DFT results

Within r2SCAN meta-GGA, an isolated [100] wire in vacuum, 1.47 nm in diameter, of RuAl in Pm3̄m (wire stoichiometry Al₁₉Ru₁₉, 38 atoms in the 1D unit cell, temperature 300 K, axial current flow) (remark: not checked against measurements; magnetic here, unlike the bulk, perhaps spuriously; functionals differ widely on its moments; the k-mesh may miscount a channel) is found to have a conductance in the ballistic limit of 21.3 G₀, a specific ballistic conductance G_b/A of 0.977 ×10¹⁵ S/m², a (G_bal/A)/(G_bal/A)_bulk of 0.771, a relative conductivity σ/σ_bulk (constant-τ approximation, same τ for both) of 0.587 and a majority-spin fraction of the ballistic conductance of 47 %.
Within RPBE on rescaled r2SCAN geometries, an isolated [110] wire in vacuum, 1.83 nm in diameter, of RhAl in Pm3̄m (wire stoichiometry Al₄₂Rh₄₂, 84 atoms in the 1D unit cell, temperature 300 K, axial current flow) (remark: not checked against measurements; the k-mesh may miscount a channel) is found to have a ballistic conductance for a Fermi level shift of -0.2 eV of 9.60 G₀, a ballistic conductance for a Fermi level shift of -0.1 eV of 9.49 G₀, a ballistic conductance for a Fermi level shift of +0.1 eV of 12.1 G₀ and a ballistic conductance for a Fermi level shift of +0.2 eV of 13.9 G₀.
Within PBEsol on rescaled r2SCAN geometries, an isolated [110] wire in vacuum, 1.28 nm in diameter, of W in Im3̄m (temperature 300 K, axial current flow, 36 atoms in the 1D unit cell) (remark: not checked against measurements; the k-mesh may miscount a channel) is found to have a conductance in the ballistic limit of 8.39 G₀, a specific ballistic conductance G_b/A of 0.512 ×10¹⁵ S/m², a (G_bal/A)/(G_bal/A)_bulk of 0.565, a relative conductivity σ/σ_bulk (constant-τ approximation, same τ for both) of 0.136 and a majority-spin fraction of the ballistic conductance of 48 %.
An isolated [21̄1̄0] wire in vacuum, 0.8 nm in diameter, of Ru in P6₃/mmc (temperature 300 K, axial current flow, 10 atoms in the 1D unit cell) was studied in PBEsol + non-self-consistent spin-orbit coupling on rescaled r2SCAN geometries (remark: not checked against measurements; functionals differ widely on its moments), where its ballistic conductance for a Fermi level shift of -0.2 eV equals 8.10 G₀, its ballistic conductance for a Fermi level shift of -0.1 eV equals 8.36 G₀, its ballistic conductance for a Fermi level shift of +0.1 eV equals 10.8 G₀ and its ballistic conductance for a Fermi level shift of +0.2 eV equals 9.85 G₀.
An isolated [100] wire in vacuum, 0.57 nm in diameter, of Ag in Fm3̄m (temperature 300 K, axial current flow, 6 atoms in the 1D unit cell) was studied in RPBE on rescaled r2SCAN geometries (remark: not checked against measurements; very sensitive to the Fermi level), where its ballistic conductance for a Fermi level shift of -0.2 eV equals 1.41 G₀, its ballistic conductance for a Fermi level shift of -0.1 eV equals 1.08 G₀, its ballistic conductance for a Fermi level shift of +0.1 eV equals 2.97 G₀ and its ballistic conductance for a Fermi level shift of +0.2 eV equals 3.00 G₀.
A free-standing 0.95 nm diameter [110] nanowire of PtAl in P213 (34 atoms per repeat, as Al17Pt17, 300 K, current along the wire) was studied in PBEsol + non-self-consistent spin-orbit coupling on rescaled r2SCAN geometries (remark: not checked against measurements; partly reconstructed from the ideal cut; very sensitive to the Fermi level), where its conductance in the ballistic limit equals 1.30 G₀, its specific ballistic conductance G_b/A equals 0.141 ×10¹⁵ S/m², its (G_bal/A)/(G_bal/A)_bulk equals 0.706 and its relative conductivity σ/σ_bulk (constant-τ approximation, same τ for both) equals 0.408.
Within PBEsol on rescaled r2SCAN geometries, a free-standing 0.8 nm diameter [110] nanowire of TaAs in I41md (14 atoms per repeat, as Ta7As7, 300 K, current along the wire) (remark: not checked against measurements; partly reconstructed from the ideal cut; very sensitive to the Fermi level) is found to have a ballistic conductance for a Fermi level shift of -0.2 eV of 1.59 G₀, a ballistic conductance for a Fermi level shift of -0.1 eV of 1.20 G₀, a ballistic conductance for a Fermi level shift of +0.1 eV of 2.44 G₀ and a ballistic conductance for a Fermi level shift of +0.2 eV of 2.78 G₀.
Within r2SCAN meta-GGA, an isolated [100] wire in vacuum, 1.32 nm in diameter, of Nb in Im3̄m (temperature 300 K, axial current flow, 25 atoms in the 1D unit cell) (remark: not checked against measurements; magnetic here, unlike the bulk, perhaps spuriously; functionals differ widely on its moments; the k-mesh may miscount a channel) is found to have a ballistic conductance for a Fermi level shift of -0.2 eV of 25.3 G₀, a ballistic conductance for a Fermi level shift of -0.1 eV of 26.0 G₀, a ballistic conductance for a Fermi level shift of +0.1 eV of 23.6 G₀ and a ballistic conductance for a Fermi level shift of +0.2 eV of 20.2 G₀.